1. hexagonal GaN [P63mc, no. 186], edge-type threading dislocation, Burgers vector 1/3⟨11-20⟩, line along [0001], glide plane (1-100), core structure: 5/7 ring, dipole array with cores 17 Å apart: r2SCAN meta-GGA (remark: not checked against measurements) d_min(Ga-N) at the core 1.87 angstrom, maximum Ga–N bond length at the dislocation core 2.10 angstrom, Ga–Ga bond distance in the core 2.23 angstrom, N–N bond distance in the core 1.57 angstrom
2. melt-quenched amorphous InGaZnO4 (quench rate 270 K/ps), O atom (bonded to 1 In and 2 Ga; 2.81 Å from the defect) at interstitial H (charge -1; as a hydroxyl; nearest metals Ga at 2.2 Å, In at 2.6 Å, In at 2.6 Å, Zn at 2.9 Å and In at 3.4 Å): HSE06 on r2SCAN geometries (remark: such values missed their lab check; a learned potential made the glass; it may ionize in a larger cell; metals trap two of the electrons, and in HSE06 such forms are almost never as stable as charge +1) ¹⁷O quadrupolar coupling constant C_Q 6.34 MHz